First-principles data

At the HSE06 with charged-cell correction level, 4H-SiC, doped with 10^20.45 cm⁻³ Al, grown at 2200 °C with anion share 1 shows an acceptor level of 0.213 eV.
At the HSE (25% exact exchange in Si, 33% in Ge) level, boron-doped silicon grown at 1200 °C with a dopant concentration of 10^20.3 cm⁻³ shows an acceptor level of 0.0283 eV.